r2SCAN meta-GGA gives the point defect Au_Si in titanium monosilicide [No. 62] (rich limits set by the pure elements or spontaneous vacancies, ignoring other compounds) (remark: not checked against measurements) a defect formation energy of dissolved Au, Ti-rich chemical potentials, bulk Au reference of -0.08 eV and a defect formation energy of dissolved Au, Si-rich chemical potentials, bulk Au reference of 1.53 eV. r²SCAN with semicore states gives a Zn atom (bonded to 4 O at 1.93 to 2.03 Å) (the higher in coupling of 2 such) in amorphous ternary oxide containing gallium and zinc in a mole ratio of 1 to 5 (defect-free, quenched sample 3) (remark: such values missed their lab check; a learned potential made the glass) a ⁶⁷Zn NMR quadrupolar coupling parameter C_Q of 21.3 MHz. HISS predicts that the C_O–H_i complex in ordered Hf0.5Zr0.5O2 [No. 7] (on the O site with 2 Hf + 1 Zr neighbours at a mean 2.11 Å, net spin 1 μB at charge +2 and 0 μB at charge +1, in a metastable form at charge +1) (remark: it has rearranged away from the named sites; one charge is never the lowest (negative U); the host also self-traps holes; such values missed their lab check) has a spectral width of the emission at T = 0 K (h⁺ capture, initial q = +1) of 0.57 eV. rev-vdW-DF2 predicts that SiH3SiH2 adsorbed on silicon-terminated CoSi2(111) with a precoverage of 3.4 ethylcyclopentadienyl per nm² (1.49 nm² cell) (remark: this method missed its lab check on clean surfaces; a bond is so stretched that an adsorbate may be little more than its pieces; the layer has a lower arrangement that the search missed; the clean surface was searched harder than the layer; the clean surface's cell may differ in width) has an E_ads − E_ads(clean surface), positive if weaker of 1.10 eV. r²SCAN molecular dynamics gives a recoiling Si atom in SiC [P63mc] (4H polytype, on one of the polytype's inequivalent sites, bonded to 4 C, 192-atom cell at 0 K, kicked about 3° off [0001], 3° from pointing at a bonded neighbour, on a line that passes 0.1 Å from the C atom 1.9 Å ahead, one trajectory after a recoil of 61.6 eV) a potential energy increase ΔU with respect to the ideal lattice after 3.29 fs of 11.32 eV, a potential energy increase ΔU with respect to the ideal lattice after 4.99 fs of 23.23 eV, a potential energy increase ΔU with respect to the ideal lattice after 7.29 fs of 15.61 eV, a potential energy increase ΔU with respect to the ideal lattice after 10.86 fs of 17.99 eV, a potential energy increase ΔU with respect to the ideal lattice after 16.66 fs of 24.97 eV and a potential energy increase ΔU with respect to the ideal lattice after 24.48 fs of 26.82 eV. HSE06 on r²SCAN geometries predicts that an In atom (bonded to 5 O and 1 H; to 6 O without the defect; 2.31 Å from the defect) at an O vacancy holding two H (charge +2; as one H on metal and a hydroxyl; the missing O was bonded to 4 In; nearest metals In at 1.9 Å, In at 2.4 Å, In at 2.5 Å, In at 2.9 Å and Zn at 3.5 Å) in amorphous ternary oxide containing indium and zinc in a mole ratio of 2 to 1 (remark: such values missed their lab check, which had only other elements; a learned potential made the glass) has a ¹¹⁵In NQCC (C_Q) of 291 MHz. r2SCAN meta-GGA predicts that an O atom (bonded to 4 In; 2.97 Å from the defect) at an O vacancy (charge 0; the missing O was bonded to 4 In; nearest metals In at 1.8 Å, In at 2.1 Å, In at 2.3 Å, In at 2.7 Å and Ga at 3.7 Å) in amorphous ternary oxide containing indium and gallium in a mole ratio of 2 to 1 (remark: not checked against measurements; a learned potential made the glass; with the core hole its sign may differ) has an O 1s binding energy shift in the initial-state approximation, relative to the O mean in the pristine film of 0.35 eV and an O 1s BE shift (initial state only, same atom, defective minus pristine) of 0.09 eV. r²SCAN with semicore states predicts that an O atom (bonded to 1 In and 3 Ga at 1.86 to 2.55 Å) in amorphous In-Ga-Zn-O (In:Ga:Zn = 1:4:1) (defect-free, quenched sample 5) (remark: such values missed their lab check; a learned potential made the glass) has a ¹⁷O C_Q of 3.86 MHz. HSE06 hybrid DFT gives the Ge_Zr–F_i complex in monoclinic zirconium(IV) oxide [No. 14] (charge 0, spin 1/2, about C1 symmetry, nucleus: O with 3 Zr at 2.04 to 2.11 Å, 4.58 Å from the atom with the most spin) (remark: a lower, rearranged state exists) a p-orbital spin population in the atom's PAW sphere of 0.015 electrons. rev-vdW-DF2//r²SCAN+rVV10 predicts that the reaction O-H* + SiI4 → O-SiI3* + HI (first ligand exchange) on α-cristobalite SiO2(101) with 4.9 single silanols per nm² (1.63 nm² cell) (remark: r2SCAN+rVV10 missed its lab check on barriers) has an E(TS) − E(adsorbed reactants) of 1.03 eV, a barrier height measured from the separated reactants of 0.43 eV, a reverse barrier height measured from the adsorbed product state of 1.21 eV and an overall barrier E_b (biggest climb from any state to a downstream state, up to and including desorption) of 1.03 eV. r2SCAN meta-GGA gives dissolved Si in gold dialuminide [No. 225] (rich limits set by the pure elements or spontaneous vacancies, ignoring other compounds) (remark: this method missed its lab check) an Au-rich equilibrium activation enthalpy of diffusion via V_Al, with its most stable site as the zero of energy of 2.31 eV and an Al-rich equilibrium activation enthalpy of diffusion via V_Al, with its most stable site as the zero of energy of 4.04 eV. rev-vdW-DF2//r²SCAN+rVV10 predicts that the removal of one surface atom as SiCl4(g) on amorphous Si2N2O with 1.7 NH2, 3.4 OH and 3.4 NH per nm², after adsorbing 5.1 HCl per nm² (1.18 nm² cell) (remark: not checked against measurements; a rebuilt layer, which a real surface needn't reach; an upper bound; one patch of a glass that a learned potential made; the starting surface has a lower form) has a ΔE_removal at the most favorable site found, with any ligands drawn from the surface of 7.42 eV. r²SCAN+rVV10 gives a 6-layer stack of BN in Ab Ca Ab Bc Ca Ab stacking (sites lettered from the bottom, anions in capitals) (remark: not checked against measurements) an interlayer binding energy E_b per interface of 21.70 meV Å⁻². r²SCAN+rVV10 predicts that AbBcBbA BcCaCcB-stacked bilayer MoGe2N4 with parallel layer orientation (sites lettered from the bottom, anions in capitals) (remark: not checked against measurements) has a ΔV (top vacuum − bottom vacuum) of 120.3 mV, an avg. ESP at upper-layer atoms minus avg. ESP at lower-layer atoms of 118.0 mV and a transferred electron density Δn (bottom layer → top layer) of -2.18 ×10¹² cm⁻². DFT (PBEsol) predicts that a single Ni adatom at an A step (with a square microfacet) of Pt(111) has an energy at the lower step edge relative to the terrace of -0.962 eV. DD-r²SCAN predicts that Pb on Zn's site in zinc-blende ZnS [F-43m] (net spin 1 μB at charge +1 and 0 μB at charge 0) (remark: such values missed their lab check) has a full width at half maximum of the emission band at 0 K for electron capture at charge +1 of 0.31 eV and a spectral width of the emission at T = 0 K (h⁺ capture, initial q = 0) of 0.26 eV. r²SCAN+rVV10 predicts that the etch step SF6(g) → 2 F (each on 1 Si) + SF4 (on 1 Ge), where the SF4 is held only through its F, with no bond from its S to the surface (SF6 breaking its S-F bond) on bare Si0.5Ge0.5(100), with buckled dimers (p(2×2)) (1.22 nm² cell) (remark: one random arrangement of the alloy) has a ZPE correction to E_a (adsorbed state → TS) of -0.07 eV, a ΔZPE (separated reactants → TS) of -0.07 eV, a ΔE_ZPE of adsorption into the pre-reaction state of 0 eV and a ZPE correction to ΔE_rxn (product relative to separated reactants) of -0.10 eV. r²SCAN+rVV10 predicts that the band of the skeletal bend at N bonded to two C and two Cu (mixed with the rock of CH3 bonded to N; the higher in wavenumber of 2 such; one mode per cell) at the reacting site after the step SiMe3(NMe2) → SiMe3* + NMe2* on clean Cu(111) surface (0.9 nm² cell) (remark: such values missed their lab check in r2SCAN+rVV10; the product may have lower forms) has a harm. freq. of 494 1/cm and a harmonic frequency with H replaced by D of 420 1/cm. HSE06 hybrid DFT predicts that the V_P-H complex near the interface of Al2O3 on In-terminated InP(001) (2.0 Å into the InP from interface 1, the upper cation-terminated (001) face of InP against Al2O3) (remark: one site in one model; includes a wider rearrangement of the stack; not checked against measurements) has a binding energy E_b referenced to an isolated H atom, positive for a bound state, with the defect charge unchanged at +1 of 1.29 eV, a binding energy E_b referenced to an isolated H atom, positive for a bound state, with the defect charge unchanged at 0 of 2.45 eV and a binding energy relative to an isolated H atom with the Fermi level at the conduction band minimum of InP (positive = bound) of 2.39 eV. r²SCAN+rVV10 predicts that interstitial Ag in Al2SbAs [P-4m2] (an ordered alloy) has a Bader charge of the Ag atom in charge state +1 of -0.06 e. r2SCAN meta-GGA gives C on Ga's site with added H near the interface of Si3N4 on the polar faces of GaN (0.5 Å into the GaN from interface 1, the Ga face, (0001), of GaN against Si3N4) (remark: one site in one model; shallow levels aren't counted; includes a wider rearrangement of the stack) a preferred charge state in the p-type limit (Fermi level at the GaN VBM) of 2 e and a charge state with the lowest formation energy for E_F at the CBM of GaN of 0.00 e. r²SCAN+rVV10 predicts that a gain peak (mostly the antisymmetric C-H stretch of CH3 bonded to Ga) in the infrared difference spectrum (after less before, reacting groups only, field normal to the surface, 20 cm-1 line width) of the step GaMe3 → GaMe2* + Me* on clean Ir(111) surface (1.0 nm² cell) (remark: not checked against measurements; the product may have lower forms) has a per-cell gain in infrared absorption intensity, given as that of one equally tall line of 4.3 km/mol. r²SCAN+rVV10//rev-vdW-DF2 predicts that the reaction Al(iPr-amd)(CH3)2* → Al(CH3)2* + iPr-amd* on Al/Cu-terminated θ-CuAl2(101) (iPr-amd: N,N'-diisopropylacetamidinate) (remark: the same calculation in rev-vdW-DF2 missed its lab check) has a forward barrier E_a,fwd, referenced to the adsorbed reactant of 0.16 eV and a transition-state energy referenced to the vapour-phase reactant of -0.99 eV. HSE06 on r²SCAN geometries gives hexagonal GaN (P63mc) with Zr substituting for 6.25% of the Ga atoms (2.7×10²¹ cm⁻³) (periodic array of neutral dopants, at the undoped r2SCAN lattice, no spin-orbit coupling) (remark: this method missed its lab check; dopant states pin the Fermi level, so the carrier count is an estimate) a rigid-band optical mass m*_opt along c of the undoped crystal at matched electron density of 0.476 m_e and a conductivity effective mass perpendicular to c (pristine host, rigid-band model, same electron density) of 0.537 m_e. optB86b-vdW on r²SCAN geometries gives Rh migration by the vacancy mechanism in NbC [Fm-3m] (on C's site, paired with a vacancy of C, rich limits set by the pure elements or spontaneous vacancies, ignoring other compounds) (remark: the same calculation in r2SCAN missed its lab check; diffusion in real samples may be far faster) an E_a for diffusion, equilibrium c_v, Nb-rich of 2.73 eV and an E_a for diffusion, equilibrium c_v, C-rich of 2.86 eV. r²SCAN+rVV10 gives (001)-oriented polar orthorhombic Hf0.5Zr0.5O2 (space group Pca2_1) between short-circuited titanium-terminated TiN(111) electrodes (8 cation planes thick, ordered alloy, rock-salt TiN strained to fit the film, abrupt single-domain model, polarization counted from cubic fluorite, with V in place of all the outermost cations and 1/2 O added for each outermost cation at its top interface, polarized away from the top interface, planes counted from the interface that the polarization points away from) (remark: not checked against measurements; some inner layers became distorted) a layer-projected DOS at the Fermi energy, cation layer 1 of 2.0 per eV per cation, a layer-projected DOS at the Fermi energy, cation layer 2 of 0.052 per eV per cation, a layer-projected DOS at the Fermi energy, cation layer 3 of 0.0026 per eV per cation, a layer-projected DOS at the Fermi energy, cation layer 4 of 0.00018 per eV per cation, a layer-projected DOS at the Fermi energy, cation layer 5 of 0.00029 per eV per cation and a layer-projected DOS at the Fermi energy, cation layer 6 of 0.0055 per eV per cation. r²SCAN on r²SCAN+rVV10 geometries predicts that a surface N atom (bonded to 5 Ti, and to Al of the adsorbate; 0.2 Å above the adsorbate-free surface's top heavy atom; one of 2 alike) beside the adsorbed product of the step AlMe2(OiPr) → AlMe(OiPr)* + Me* on bare TiN (100) substrate (coverage 0.86 per nm²) (remark: the program warned about the relaxation's electronic state; the product may have lower forms) has a ground-state Bader charge of N of -1.94 e, a net Bader charge of the core-ionized nitrogen atom, core-hole charge included of -1.58 e and a spread of the N 1s initial-state shifts across like atoms (highest minus lowest) of 0.06 eV. r²SCAN on HSE06 geometries predicts that Mo on In's site next to N on O's site in bixbyite In2O3 [Ia-3] (charge +1, spin 1/2, on the In site with 6 O at a mean 2.19 Å, about C1 symmetry, nucleus: In with 6 O at 2.12 to 2.27 Å, 3.37 Å from the atom with the most spin) (remark: the isotropic part lacks core polarization) has an isotropic part of the ¹¹⁵In hyperfine interaction of 243 MHz and a b(¹¹⁵In) (A∥ = a + 2b) of 4.22 MHz. r2SCAN meta-GGA predicts that elemental tantalum [No. 229] (in shear on (123) along [-1-11], other stresses relaxed) (remark: past the first instability in r2SCAN) has an E_strain at shear strain γ = 17.5% of 79.8 meV per atom, an E_strain at shear strain γ = 19.8% of 96.2 meV per atom, an E_strain at shear strain γ = 21% of 105.3 meV per atom, an E_strain at shear strain γ = 22.8% of 117.7 meV per atom and an E_strain at shear strain γ = 24.5% of 129.6 meV per atom. r2SCAN meta-GGA gives antipolar orthorhombic Pbca ZrO2 with a barium cation fraction of 6.25% and a compensating oxygen-vacancy concentration of 3.12% of O sites (clamped to the polar phase's (111) plane at 0% biaxial strain, in its own lowest orientation, one quasi-random Zr30Ba2O62 cell) (remark: not checked against measurements) a calculated E_gap (counting any defect levels) of 4.23 eV. rev-vdW-DF2 gives the band of the antisymmetric N-H stretch of weakly hydrogen-bonded NH2 bonded to Hf and Si (the higher in wavenumber of 2 such; one mode per cell) at the reacting site after the step N-H* + N-HfCl3* → (N)2HfCl2* + HCl (earlier: HfCl4 binds at N-H and loses Cl as HCl) on β-Si3N4(0001) with 6.0 NH2/nm² and 6.0 NH/nm² (1.5 nm² cell) (remark: the product may have lower forms) a d_avg of the bonds involved in the stretching mode of 1.023 Å. DFT (PBEsol) gives Si-site S at the coincidence heterointerface of NiSi2(111) (Si termination) with TaN(0001) (WC prototype, Ta termination) (one solute atom per 0.88 nm², matched at 7:12 surface cells, rotated by 10.9°, TaN strained by -1% and -1%) (remark: not checked against measurements; an idealized interface, with no sites tried inside the TaN) a minimum segregation energy over all sites, relative to a substitutional site in bulk NiSi2 (negative if bound) of -1.25 eV.